Computed values

Compound	Case	Theory	Remark	Result
glassy In₂O₃	O atom (bonded to 4 In; to 3 In without the defect; 2.65 Å from the defect) at interstitial H (charge -1; as H on metal; nearest metals In at 1.8 Å, In at 2.0 Å, In at 2.9 Å, In at 3.1 Å and In at 3.1 Å)	r²SCAN	not checked against measurements; a learned potential made the glass; usually not the lowest form at this charge; includes a lasting rearrangement of the glass; without the cell's charged background, about 0.2 eV higher per unit of positive charge; with the core hole its sign may differ	O 1s binding energy shift without final-state effects, relative to the O average in the defect-free film -0.30 eV; O 1s binding energy shift in the initial-state approximation, relative to the same atom without the defect 0.33 eV
amorphous oxide of Ga and Zn in the atomic ratio 1:5	Zn atom (bonded to 4 O; 3.90 Å from the defect) at an O vacancy with one H 2.4 Å away (charge -1; as H on metal; the missing O was bonded to 4 Zn; the metals nearest to the vacant site are Zn at 1.6 Å, Zn at 1.6 Å, Zn at 1.8 Å, Zn at 2.3 Å and Zn at 3.2 Å)	LAK on r²SCAN geometries	such values missed their lab check; a learned potential made the glass; the structure isn't a minimum in HSE06; it may ionize in a larger cell; metals trap two of the electrons, and in HSE06 such forms are almost never as stable as charge +1	⁶⁷Zn NQCC (C_Q) -14.4 MHz